trigonal Ca₂Zn₆Ga in P3̄m1; r2SCAN; states at the Fermi level per eV per atom of its element (Ca 3d): 0.44; states at the Fermi level per eV per atom of its element (Zn 3d): 0.007; states at the Fermi level per eV per atom of its element (Ga 4s): 0.034; states at the Fermi level per eV per atom of its element (Ga 4p): 0.45
monoclinic Zn₂InAsO₆ in C2/c; r2SCAN; elastic constant (C11): 206 GPa; elastic constant (C12): 92.9 GPa; elastic constant (C13): 108 GPa; elastic constant (C22): 284 GPa; elastic constant (C23): 137 GPa; elastic constant (C33): 330 GPa
cubic PdCr₂S₄ in Fd3̄m; r2SCAN; states at the Fermi level: 0.43 per eV per atom
La2Pd3Sb in P63/mmc; r2SCAN; resistivity times mean free path along worst axis: 506 ×10⁻¹⁶ Ω m²
tetragonal zircon BiVO4 in I41/amd; r2SCAN; r2SCAN gap without the coupling: 2.87 eV
Ca3Y2UN6 in C2/m; r2SCAN; hole mass (at 6° from c): 3.6 m_e; hole mass (at 6° from the normal to the bc plane): 4.5 m_e; hole mass (along b): 6.2 m_e
hexagonal La₅Mg in P6̄2m; r2SCAN; energy of formation: -0.01 eV/atom
cubic Y₂Fe₂O₇ in Fd3̄m; HSE06; calculated gap of one spin: 3.18 eV
pyrochlore Er₂Mn₂O₇; HSE06 (remark: 4f levels left out); calculated least direct gap: 2.69 eV
tetragonal Fe₂CoGe in P4/mmm; r2SCAN (remark: metallic, and in good metals electrons carry most of the heat); bulk over shear modulus: 2.11; longitudinal sound speed: 5.36 km/s; transverse sound speed: 2.89 km/s; mean sound speed: 3.22 km/s; Debye temperature: 417 K; minimum lattice thermal conductivity: 1.2 W/(m K)
tetragonal TiNbSb in I4/mmm; r2SCAN; mean Bader basin volume (Ti): 12.5 Å³; mean Bader basin volume (Nb): 17.3 Å³; mean Bader basin volume (Sb): 29.1 Å³
hexagonal CaRu₃B₂ in P6/mmm; r2SCAN; Curie Weiss temperature: 216 K
tetragonal Ba₅In₂Sn in I4/mcm; r2SCAN; magnetisation: 0.054 T; spin polarisation at Fermi level: 56 %
rhombohedral CsCmPo₂ in R3̄m; HSE06; calculated band gap: 1.72 eV
monoclinic La₈RuSn₂ in C2/m; r2SCAN; plasma frequency: 2.27 eV; rms Fermi velocity: 2.42 ×10⁵ m/s; resistivity times mean free path: 25.1 ×10⁻¹⁶ Ω m²; lowest plasma frequency: 1.84 eV; highest plasma frequency: 2.67 eV; resistivity times mean free path along best axis: 19.2 ×10⁻¹⁶ Ω m²
Mg6PtCu5 in Cmmm; r2SCAN; plasma frequency: 7.30 eV; rms Fermi velocity: 10.2 ×10⁵ m/s; resistivity times mean free path: 9.71 ×10⁻¹⁶ Ω m²; lowest plasma frequency: 7.04 eV; highest plasma frequency: 7.53 eV; resistivity times mean free path along best axis: 9.24 ×10⁻¹⁶ Ω m²
orthorhombic K₄Sn₃Se₈ in Ccce; r2SCAN+rVV10; electrons per atom (filled shells, K 3p): 6.0; band centre from the valence band top (filled shells, K 3p): -13.07 eV; electrons per atom (filled shells, Sn 5s): 1.3; band centre from the valence band top (filled shells, Sn 5s): -7.45 eV; electrons per atom (filled shells, Sn 5p): 2.0; electrons per atom (filled shells, Se 4p): 4.7
monoclinic Pd₂AgGa₆ in C2/m; r2SCAN; field gradient Vzz (Pd): 1.86 ×10²¹ V/m²; field gradient's asymmetry (Pd): 0.97; quadrupole coupling size (Pd): 29.7 MHz; highest NQR line (Pd): 7.89 MHz; field gradient Vzz (Ag): -3.79 ×10²¹ V/m²; field gradient's asymmetry (Ag): 0.98
ThSbTe in P4/nmm; HSE06; calculated band gap with spin-orbit coupling: 0.00 eV
BaMnO2Br in Cmcm; r2SCAN+U; nearest neighbours (Mn–O): 1.89 Å; nearest neighbours (Ba–O): 2.70 Å; nearest neighbours (Mn–Br): 3.20 Å
SrGdAuSe3 in Cmcm; r2SCAN+rVV10; distance to the next valence band of its spin: 0.02 eV
cubic Ag₃AuSeS in I2₁3; r2SCAN; mean electron mass: 0.23 m_e
tetragonal Hf₃NbRu₂ in P4/mmm; r2SCAN; states at Fermi level with spin-orbit coupling: 0.63 per eV per atom; cohesive energy with spin-orbit coupling: 6.65 eV/atom
triclinic Ag₂HP₃O₉ in P1̄; r2SCAN shifted to the HSE06 gap; refractive index at 589 nm (at 39° from b): 1.70; refractive index at 589 nm (at 42° from a): 1.71; refractive index at 589 nm (at 48° from c): 1.72